We ran PBEsol on a free-standing 0.63 nm diameter [100] nanowire of Pt (Fm-3m) (8 atoms per repeat) (remark: not checked against measurements) and found that its energy per atom relative to the bulk crystal at 0 K is 1.550 eV/atom and its excess energy per unit nominal surface area at 0 K is 2.58 J/m².
We ran r²SCAN on an isolated 2.38 nm thick (0001) slab of Os (P6₃/mmc) (11 atomic layers) (remark: not checked against measurements) and found that its energy per atom relative to the bulk crystal at 0 K is 0.235 eV/atom and its excess energy per unit nominal surface area at 0 K is 3.19 J/m².
We ran r²SCAN on a free-standing 1.68 nm thick (10-10) film of MoP (P-6m2) (12 atomic layers, unlike faces with the top one P-terminated) (remark: not checked against measurements) and found that its energy per atom relative to the bulk crystal at 0 K is 0.244 eV/atom and its excess energy per unit nominal surface area at 0 K is 2.28 J/m².
When a freestanding NW (wire axis ∥ [111], D = 1.73 nm) of Nb (Im-3m) (37 atoms per repeat) is calculated with PBEsol on rescaled r2SCAN geometries (remark: not checked against measurements), the energy per atom relative to the bulk crystal at 0 K is 0.623 eV/atom and the excess energy per unit nominal surface area at 0 K is 2.41 J/m².
We ran PBEsol on rescaled r2SCAN geometries on a freestanding NW (wire axis ∥ [100], D = 0.43 nm) of CuAl₂ (I4/mcm) (6 atoms per repeat, as Al4Cu2) (remark: not checked against measurements; partly reconstructed from the ideal cut) and found that its energy per atom relative to the bulk crystal at 0 K is 1.387 eV/atom and its excess energy per unit nominal surface area at 0 K is 1.65 J/m².
When an isolated 0.55 nm thick (0001) slab of Pd₂Si (P-62m) (3 atomic layers, both faces Pd/Si-terminated and cut 1.75 Å above the next Pd/Si layer) is calculated with PBEsol on rescaled r2SCAN geometries (remark: not checked against measurements), the E − E_bulk per atom (0 K, μ of excess atoms set to that of diamond-cubic Si) is 0.526 eV/atom and the surface energy per nominal area at 0 K (excess atoms referenced to diamond-cubic Si) is 1.65 J/m².
We ran RPBE on rescaled PBEsol geometries on a freestanding NW (wire axis ∥ [2-1-10], D = 0.61 nm) of Co (P6₃/mmc) (7 atoms per repeat) (remark: not checked against measurements) and found that its energy per atom relative to the bulk crystal at 0 K is 1.016 eV/atom and its excess energy per unit nominal surface area at 0 K is 2.30 J/m².
We ran r²SCAN on an isolated 1.2 nm thick (110) slab of TiN (Fm-3m) (8 atomic layers) (remark: not checked against measurements) and found that its energy per atom relative to the bulk crystal at 0 K is 0.293 eV/atom and its excess energy per unit nominal surface area at 0 K is 2.97 J/m².